First-principles data

* β-Si3N4(0001) with 6.0 NH2 and 6.0 NH per nm², Si atom (bonded to 2 H, and to N of the surface) of intact adsorbed SiH2, coverage 0.67 per nm²: r2SCAN ΔSCF on r2SCAN+rVV10 geometries (remark: its lab check passed, but had no case like this) silicon 2p3/2 ionisation energy referred to the adsorbate-free surface's vacuum level after calibration against a single measured line 103.21 eV, ΔE_B(Si 2p3/2) relative to the substrate line -1.46 eV, Si 2p3/2 core-level shift excluding final-state screening, relative to the same line of the substrate -1.72 eV, final-state (screening) contribution to the Si 2p3/2 binding energy shift from the substrate line 0.26 eV
* Si-terminated CoSi2(111) with an adlayer of NH2, 1.12 nm² surface supercell: r2SCAN+rVV10//rev-vdW-DF2 (remark: not checked against measurements; the surface itself rearranges; at best metastable in rev-vdW-DF2) adsorbate formation energy averaged over the layer, 13.5 nm⁻², with chemical potentials set by NH3(g) and H2(g) -0.37 eV
* reaction 2 Al(CH3CH(CH2)CH3)3(g) + 1/2 [RhCl(CO)2]2(g) → RhAl(s) + Al(CH3CH(CH2)CH3)2Cl(g) + 4 CH3C(CH2)CH3(g) + 2 CO(g) + 2 H2(g): RPBE//rev-vdW-DF2 (remark: this method missed its lab check, putting depositions too far uphill) reaction energy (electronic) 0.19 eV, Gibbs free energy change at 200 °C for gaseous reactants and products each at 1 bar -5.03 eV, Gibbs free energy change at 300 °C for gaseous reactants and products each at 1 bar -5.97 eV, Gibbs free energy change at 400 °C for gaseous reactants and products each at 1 bar -6.91 eV
* gaseous SiMe3I: PBE0-D3(BJ) molecular dipole moment 2.59 D, HOMO level -7.27 eV, calculated HOMO–LUMO gap 6.91 eV, vibrational zero-point energy 293.5 kJ/mol, standard entropy S° at 298 K 381 J/(mol K), wavenumber of the strongest IR-active mode in the harmonic approximation 860 cm-1
* monoclinic (P21/c) Hf0.5Zr0.5O2 with Si on 6.25% of the cation sites, clamped to the polar phase's (001) plane at -1% biaxial strain, in its own lowest orientation, one quasi-random Hf15Zr15Si2O64 cell: HSE06 on r2SCAN+rVV10 geometries (remark: not checked against measurements; the monoclinic phase is strongly distorted) calculated energy band gap (counting any defect levels) 5.7 eV
* gaseous ZnFBr, name: bromofluorozinc: binary-encounter-Bethe (BEB) theory on Hartree-Fock orbitals with an ωB97M-V threshold (remark: not checked against measurements) k_ion (Maxwellian electrons, k_BT = 2 eV) 1.5e-16 m³/s, k_ion (Maxwellian electrons, k_BT = 3 eV) 1.4e-15 m³/s, k_ion (Maxwellian electrons, k_BT = 5 eV) 9.4e-15 m³/s, k_ion (Maxwellian electrons, k_BT = 10 eV) 4.9e-14 m³/s
* amorphous In-Ga-Zn-O (In:Ga:Zn = 5:1:6), O atom (bonded to 3 In and 1 Ga; to 2 In and 1 Ga without the defect; 3.19 Å from the defect) at an O vacancy (charge +2; the missing O was bonded to 1 In, 1 Ga and 1 Zn; nearest metals Zn at 2.4 Å, Ga at 2.7 Å, In at 2.8 Å, Zn at 3.2 Å and Zn at 3.3 Å): LAK on r2SCAN geometries (remark: such values missed their lab check; a learned potential made the glass) ¹⁷O quadrupole coupling C_Q (eQV_zz/h) 4.10 MHz
* clean Si(111)-2×2 with adatoms, band of the symmetric Ge-H stretch of GeH3 bonded to Si (one mode per cell) at the reacting site after the step GeH4(g) → GeH3* + H* (at an adatom and the nearest rest atom (bare Si and bare Si)), 1.5 nm² supercell: PBEsol (remark: the product may have lower forms) bond length averaged over the stretching bonds 1.537 Å
* aqueous-phase scission of the silicon–germanium bond in Si(GeH3)3-GeH3 (a molecular model for SiGe) by HF, 3 additional explicit water molecules, 1 M etchant, associative mechanism: r2SCAN-D4/SMD//B3LYP-D4 (remark: this method missed its lab check; no saddle was found, so a constrained structure stands in for it) Gibbs free energy change ΔG on going from the separated reactants to the second TS (Si–Ge scission) at 25 °C 125.3 kJ/mol
* gas-phase formation of Zn(SiCl3)Cl and HCl from ZnCl2 and SiHCl3 by silylation: transition-state theory with Eckart tunneling on CCSD(T)//ωB97X-D3(BJ) (remark: not checked against measurements; its basis overbinds saddles with such heavy atoms, so the barrier is probably too low) log10 k at 100 °C (high-pressure limit, k in cm³ molecule⁻¹ s⁻¹) -39.6, log10 k at 200 °C (high-pressure limit, k in cm³ molecule⁻¹ s⁻¹) -33.9, log10 k at 300 °C (high-pressure limit, k in cm³ molecule⁻¹ s⁻¹) -30.2, log10 k at 400 °C (high-pressure limit, k in cm³ molecule⁻¹ s⁻¹) -27.6
* HfZrO4 (Pc), Sc on Hf's site next to interstitial H, polar orthorhombic phase, Hf and Zr in alternate (001) planes, charge -2, C1 symmetry, local vibrational mode: the 2nd highest of 3: RPBE at r2SCAN's lattice harmonic vibrational wavenumber 1312 cm-1
* aqueous-phase scission of the Si-O linkage by HF2⁻ in the Si(CH3)(OH)2-OSiH3 cluster representing an organosilicate low-κ dielectric, 3 additional explicit water molecules, 1 M etchant, associative mechanism: PBE0-D3(BJ)/SMD//B3LYP-D4 (remark: this method missed its lab check) activation free energy at 25 °C (largest rise from the reactants or any earlier minimum) 62.1 kJ/mol, base-10 logarithm of the per-bond Eyring rate in s⁻¹ at 25 °C and an etchant concentration of 1 mol L⁻¹ 1.9
* gas-phase dissociative ionization e⁻ + Ni(EtCp)F → NiF⁺ + EtCp + 2 e⁻: B2GP-PLYP-D3(BJ)//ωB97X-D3(BJ) (remark: not checked against measurements) thermodynamic energy threshold E_thr at 0 K 12.74 eV
* amorphous indium zinc oxide with an atomic In:Zn ratio of 1:2, Zn atom (bonded to 4 O; 2.54 Å from the defect) at interstitial H (charge -1; as a hydroxyl; nearest metals Zn at 2.5 Å, Zn at 2.5 Å, Zn at 2.6 Å, Zn at 2.6 Å and In at 2.7 Å): HSE06 on r2SCAN geometries (remark: such values missed their lab check; a learned potential made the glass; it may ionize in a larger cell; metals trap two of the electrons, and in HSE06 such forms are almost never as stable as charge +1) ⁶⁷Zn C_Q -18.2 MHz
* pre-reactive complex in the gas-phase insertion reaction of TiF4 with SiF2 to give Ti(SiF3)F3, spin-zero state: ωB97X-D3(BJ) entropy difference ΔS vs. free reactants (298 K, 1 bar) -143.2 J/(mol K), length of the additional Ti-F bond between the two reactants 2.11 Å, MBO(Ti–F) for the additional bond between reactants 1 and 2 0.31, Hirshfeld charge of the first reactant fragment 0.02 e
* gas-phase dissociative ionization e⁻ + Mo(cod)(CO)3 → Mo(CO)3 + cod⁺ + 2 e⁻, cod: 1,5-cyclooctadiene: PBE0-D3(BJ)//ωB97X-D3(BJ) (remark: not checked against measurements) thermodynamic energy threshold E_thr at 0 K 10.69 eV